First-principles data

At the TASK level, V_Ga near the a-SiO2/a-InGaZnO4 interface (2.6 Å deep in a-InGaZnO4, measured from interface 1) (remark: one site in one model; one charge is only metastable; the glass itself may hold the carrier; the defect moves or rebonds away from this site; includes a wider rearrangement of the stack; an unsure charge correction; the same calculation in HSE06 missed its lab check) shows a thermodynamic transition level ε(+3/+2) relative to the valence band maximum of amorphous InGaZnO4 of -0.34 eV.